Calculated properties

- tetragonal nickel zinc germanide Ni₄Zn₃Ge [I4/mmm], (1 0 0) surface plane, 5.7 Å thick film: hybrid DFT (HSE06) workfunction 4.58 eV